r2SCAN+rVV10 predicts that the reaction GaCl(g) + H* → GaHCl* (insertion in a surface bond) at a surface In atom on H-covered InN(0001) (H on three top atoms in four, 1.30 nm² cell) has a zero-point correction to the activation barrier (from the adsorbed state) of 0.01 eV, a zero-point correction to the transition-state energy (relative to the separated reactants) of 0.04 eV, a zero-point correction to the adsorption energy before reaction of 0.03 eV and a zero-point correction to the reaction energy (from the separated reactants to the product) of 0.06 eV.
G0W0@ωB97X-D3(BJ)//ωB97X-D3(BJ) gives gaseous Mo(MeCp)(CO)2(NO) (name: dicarbonyl(methylcyclopentadienyl)(nitrosyl)molybdenum) (remark: not checked against measurements) a binding energy of occupied level 19 (counted from the highest, with levels of like energy grouped) of 22.0 eV, a binding energy of occupied level 20 (counted from the highest, with levels of like energy grouped) of 23.0 eV, a binding energy of occupied level 21 (counted from the highest, with levels of like energy grouped) of 24.4 eV, a binding energy of occupied level 22 (counted from the highest, with levels of like energy grouped) of 27.5 eV, a binding energy of occupied level 23 (counted from the highest, with levels of like energy grouped) of 34.1 eV and a binding energy of occupied level 24 (counted from the highest, with levels of like energy grouped) of 35.0 eV.
transition-state theory on r2SCAN+rVV10 with PBEsol's prefactor predicts that a single Zr adatom at an A step (with a square microfacet) of Pt(111) (remark: this method missed its lab check on barriers; the adatom is metastable, as it's lower once it enters or rearranges the surface; the program warned about an electronic state; the slab's magnetism may be an artefact) has a rate per path of descending the step by a hop (25 °C) of 0.00011 s⁻¹, a rate per path of descending the step by a hop (100 °C) of 0.21 s⁻¹, a rate per path of descending the step by a hop (250 °C) of 1200 s⁻¹ and a rate per path of descending the step by a hop (400 °C) of 140000 s⁻¹.
RPBE//rev-vdW-DF2 predicts that the reaction Ir(hfac)(CO)2* + H* → Ir(CO)2* + Hhfac* on Ir(211) (Hhfac: hexafluoroacetylacetone (enol), hfac: hexafluoroacetylacetonate) (remark: the path may rise further; only an estimate, as no saddle converged) has an activation barrier from the separately adsorbed reactants of 1.22 eV.
r²SCAN gives (001) cleavage through a layer of interstitial H in tetragonal molybdenum disilicide (space group I4/mmm, tetragonal) (C11b structure with 2.44 H atoms per nm² (equivalently 1 per 4 2D primitive cells), neutral cell, separation between planes 1.33 Å apart, both faces terminated by Si, relaxed fracture surface with H on it) a work function (of the face with H) of 4.47 eV.
r2SCAN + T-matrix gives Ta on In's site in ZnInGaO4 (space group R3m) (ordered model, charge +2) (remark: not checked against measurements; the defect's scattering is probably a little low; a charged defect's resonance can depend on the cell's size; the real, disordered material conducts heat much less well) a lowest resonant phonon-scattering frequency (sharp or broad, from the scattering phase shifts) of 1.9 THz.
r2SCAN ΔSCF on r2SCAN+rVV10 geometries predicts that an S atom (in F3S, which has no bond to the surface; bonded to 3 F) of reacted SF6 (split into F3S (with no bond to the surface), F (on In), F (on As) and F (on Ga)) on bare In0.5Ga0.5As(110) (coverage 0.69 per nm²) (remark: its lab check passed, but had no case like this; the alloy is an ordered stand-in; other products may be lower; less sure, as electrons probably drifted into a level that the hole pulls down; a charge-transfer final state, so the main line may lie higher; functionals disagree widely) has a core-level S 2p3/2 binding energy (from the vacuum level of the adsorbate-free surface, calibrated to one measured line) of 174.45 eV.
HSE predicts that Al on C's site next to B on C's site in C (space group Fd-3m) (charge +1, spin 1/2, about Cs symmetry, nucleus: C with 3 C at 1.50 Å and 1 Al at 1.84 Å, with the most spin) (remark: probably depends on the cell's size) has an isotropic ¹³C hyperfine coupling a of 31.5 MHz, an axial ¹³C hyperfine coupling b (A∥ = a + 2b) of 29.5 MHz, a net spin on the atom (in its Voronoi cell) of 0.236 electrons, a net s spin on the atom (in its PAW sphere) of 0.009 electrons and a net p spin on the atom (in its PAW sphere) of 0.158 electrons.
RPBE//rev-vdW-DF2 predicts that the reaction cyclo[CH(SiH)CHCHCHCH]* → (Cp)* + SiH* on Si-terminated HfSi(210) (axes b < c < a) has an activation barrier from the adsorbed reactant of 0.61 eV.
r2SCAN+rVV10 on r2SCAN geometries gives an Y atom inserted into amorphous LaAlO3 (EF halfway between the valence and conduction band edges) (remark: not checked against measurements; a learned potential made the glass) a most stable charge state of 3 e.
r²SCAN predicts that V_Ga near the interface of pseudomorphic Al0.5Ga0.5N on GaN(0001) (3.6 Å into the GaN from interface 1 (Ga-face (0001) GaN against Al0.5Ga0.5N), site bonded to 4 N) (remark: one site in one model; shallow levels aren't counted; the defect moves or rebonds away from this site) has a stable charge with the Fermi level at the VBM of GaN of 3 e and a stable charge with the Fermi level at the CBM of GaN of -3 e.
r2SCAN+rVV10//rev-vdW-DF2 gives the reaction Al(CH3CH(CH2)CH3)(Cp)* → Al(Cp)* + CH3CH(CH2)CH3* on Al/Cu-terminated θ-CuAl2(101) (remark: this method puts whole depositions too far uphill) a reaction energy (each species adsorbed separately) of -0.20 eV.
rev-vdW-DF2 gives an ordered monolayer of the alkyne C20H38 (R-C≡CH → RCC* + ½ H2, R = octadecyl) on bare NiAl(110) (3.46 molecules per nm², 2 per cell) a number of gauche bonds in the tails of 0 per cell, a mean number of bonds to the surface of 4.5 per molecule, a mean bond length from the molecule's C to the surface's Ni of 2.01 Å and a mean bond length from the molecule's C to the surface's Al of 2.27 Å.
HSE06 ΔSCF on r2SCAN+rVV10 geometries predicts that a C atom (bonded to 3 H and C; one of 4 alike) of intact adsorbed Zr(NEtMe)4 on bare β-Si3N4(0001) (coverage 0.67 per nm²) (remark: its lab check passed, but had no case like this; the surface is metastable, as it has a lower form; partly dissociated, with a bond stretched by over 18%) has a core-level C 1s binding energy (from the vacuum level of the adsorbate-free surface, calibrated to one measured line) of 290.46 eV.
HISS gives lanthanum-site copper in A-lanthana (spin state with total moment 1 μB for defect charge -1 and 0 μB for defect charge -2) (remark: it has rearranged away from the named sites; one vibration describes it poorly; such values missed their lab check) a Huang Rhys factor (charge -1, from the geometry of charge -2) of 59, an effective phonon energy (charge -1, along the -1/-2 configuration coordinate) of 26 meV, a Huang Rhys factor (charge -2, from the geometry of charge -1) of 89, an effective phonon energy (charge -2, along the -1/-2 configuration coordinate) of 23 meV and an emission width at 0 K (electron capture at charge -1) of 0.50 eV.
RPBE ΔSCF on r2SCAN+rVV10 geometries predicts that a C atom (in CH3O; bonded to 3 H and O) of reacted Si(nPr)(OMe)3 (split into C5H13O2Si (on W) and CH3O (on W)) on pristine W(110) (adsorption density 0.67 nm⁻²) (remark: its lab check passed, but had no case like this; other products may be lower) has a core-level C 1s binding energy (from the Fermi level, calibrated to one measured line) of 285.96 eV.
HSE06 ΔSCF on r2SCAN+rVV10 geometries gives a Cl atom (in Cl3Si; bonded to Si; one of 2 alike) of the adsorbed product of the step SiCl3* → SiCl2* + Cl* (earlier: Si2Cl6 dissociates at its bond to SiCl3; SiCl3 = trichlorosilyl) on bare w-ZnO(10-10) (adsorption density 0.75 nm⁻²) (remark: its lab check passed, but had no case like this; the product may have lower forms) a core-level Cl 2p3/2 binding energy (from the vacuum level of the adsorbate-free surface, calibrated to one measured line) of 204.29 eV.
r²SCAN predicts that polar orthorhombic (Pca21) ZrO2 with Zn on 3.12% of the cation sites and Mo on 3.12% of the cation sites (fully relaxed, one Zr30ZnMoO64 SQS, uniform switching through the tetragonal P4_2/nmc structure) (remark: the same calculation in r2SCAN+rVV10 missed its lab check; real films switch at far lower fields) has an intrinsic coercive field from the path's steepest slope (forward) of 5.8 MV/cm and an intrinsic coercive field from the path's steepest slope (backward) of 6.2 MV/cm.
HSE predicts that gallium-site palladium in β-gallium(III) oxide (space group C2/m, monoclinic) (Ga site with 6 O ligands, mean bond length 2.00 Å, net spin moment 0 μB when the charge is +1 and 1 μB when it is 0) (remark: such values missed their lab check) has a relaxation energy (charge +1, from the geometry of charge 0) of 1.22 eV, a Huang Rhys factor (charge +1, from the geometry of charge 0) of 22, an effective phonon energy (charge +1, along the +1/0 configuration coordinate) of 50 meV, a relaxation energy (charge 0, from the geometry of charge +1) of 1.24 eV, a Huang Rhys factor (charge 0, from the geometry of charge +1) of 26 and an effective phonon energy (charge 0, along the +1/0 configuration coordinate) of 43 meV.
r2SCAN+rVV10 predicts that GaN in the flat-layer P6_3/mmc-type hexagonal structure (planarity imposed), with Zn on 4.17% and Sn on 4.17% of cation sites (zero pressure, one Ga44Zn2Sn2N48 SQS) has an effective coordination number of Ga of 3.5, a mean bond length of Ga of 1.935 Å, an effective coordination number of Zn of 3.3, a mean bond length of Zn of 1.992 Å, an effective coordination number of Sn of 4.4 and a mean bond length of Sn of 2.076 Å.
GGA-PBEsol predicts that the {100}-microfaceted close-packed step (A step) on the (111) surface of cubic cobalt (space group Fm-3m, cubic) (non-reconstructed (223) vicinal slab, 1 ML step height, 9.9 Å terrace width) has a lowering of the step energy by relaxation (per period) of 29 meV, a number of missing neighbours per period (within 2.94 Å, beyond the terraces') of 2, a step period of 2.45 Å and a step height of 2.00 Å.
rev-vdW-DF2 with HSE06 band edges predicts that selenium-site arsenic in rhombohedral bismuth(III) selenide (space group R-3m, rhombohedral) (6c site, 3 bismuth neighbours, average distance 2.85 Å, chemical potentials fixed at the pure-element values) (remark: not checked against measurements) has a formation energy with Fermi level in mid gap of 1.14 eV and a most stable charge with Fermi level in mid gap of -1 e.
r²SCAN predicts that an O atom (bonded to 1 In and 2 Ga; 2.92 Å from the defect) at an O vacancy (charge +2; the missing O was bonded to 2 In and 1 Ga; nearest metals Ga at 2.2 Å, In at 2.5 Å, Ga at 2.5 Å, In at 2.9 Å and In at 3.5 Å) in a-In-Ga-O (cation ratio In:Ga = 1:2) (remark: such values missed their lab check; a learned potential made the glass) has a quadrupole coupling C_Q of ¹⁷O of 5.95 MHz and a field-gradient asymmetry η of 0.68.
PBE0-D3(BJ)/SMD//B3LYP-D4 predicts that water-induced Si–C bond rupture in a low-κ organosilicate modeled as a Si(OH)3-CH3 cluster in aqueous solution (in pure water, 6 extra waters treated explicitly, direct reaction without adduct formation, not the most favorable pathway found) (remark: this method missed its lab check) has a Gibbs energy barrier at 25 °C (largest rise from the reactants or any minimum reached first) of 198.2 kJ/mol.
r2SCAN+rVV10 gives a gain peak (mostly the Si-H stretch of SiH bonded to Ge and two Si) in the infrared difference spectrum (after less before, reacting groups only, field normal to the surface, 20 cm-1 line width) of the step Si2H6(g) → Si2H5* + H* (at the two atoms of one dimer (bare Si and bare Si)) on clean 2×1-reconstructed Si0.75Ge0.25(001) surface (cell area 2.4 nm²) (remark: not checked against measurements; the product may have lower forms) an infrared intensity gained (per cell, as that of one line of the same height) of 10 km/mol.
r2SCAN+rVV10//rev-vdW-DF2 gives the splitting of surface-bound RhCl2 into surface-bound RhCl and Cl on the Al/Rh-terminated (110) face of RhAl already carrying 4.9 adsorbed iodine atoms per square nanometer (surface cell area 1.01 nm²) (remark: this method puts whole depositions too far uphill) a reaction energy (each species adsorbed separately) of -0.49 eV.
PBE0-D3(BJ)//ωB97X-D3(BJ) predicts that the gas-phase DEA channel Co(CF3)(CO)3 + e⁻ → Co(CO)3⁻ + CF3 (remark: not checked against measurements; the double hybrid and the other functionals disagree; a ground state's spin is unsure) has a thermochemical threshold energy at 0 K of 0.27 eV.
r2SCAN+rVV10 gives titanium-doped Hf0.25Zr0.75O2 in the polar Pca2_1 phase, Ti on 3.12% of cation sites (zero stress, single Zr24Hf7TiO64 SQS, lowest-energy unconstrained switching path found, 32 f.u. reversed) a volume per cation site (at the transition state) of 33.71 Å³ and a computed band gap (at the transition state) of 3.72 eV.
r2SCAN on HSE06 geometries predicts that a complex of hafnium-site niobium and a vacancy on the oxygen sublattice in monoclinic hafnia (space group P2_1/c, monoclinic) (charge 0, spin 1/2, on the O site with 4 Hf at a mean 2.20 Å, about C1 symmetry, nucleus: O with 1 Nb at 2.04 Å and 2 Hf at 2.05 to 2.11 Å, 2.04 Å from the atom with the most spin) has a net spin on the atom (in its Voronoi cell) of 0.049 electrons.
rev-vdW-DF2 predicts that a PtSSe (Se-Pt-S from the bottom) on GaS bilayer in AbbA BaC stacking (site letters run upward, cations lowercase and anions uppercase, layers constrained to equal in-plane lattice constants) (remark: not checked against measurements) has a valence band maximum relative to the vacuum above of -6.541 eV and a conduction band minimum relative to the vacuum above of -5.036 eV.
HSE06 on r2SCAN geometries gives an O atom (bonded to 3 In and 1 Zn; 2.85 Å from the defect) at an O vacancy holding two H (charge 0; as two H on metals; the missing O was bonded to 2 In and 1 Zn; nearest metals Zn at 1.9 Å, In at 2.2 Å, In at 2.4 Å, Zn at 3.2 Å and In at 3.4 Å) in amorphous In-Zn oxide (In:Zn = 5:1) (remark: such values missed their lab check; a learned potential made the glass; the structure isn't a minimum in HSE06) a quadrupole coupling C_Q of ¹⁷O of 1.53 MHz.
HSE predicts that interstitial argon in cubic calcium fluoride (in the lowest-energy configuration along its migration path) (remark: not checked against measurements) has an isotropic principal value of the elastic dipole (positive if it expands the crystal) (charge 0) of 11.7 eV.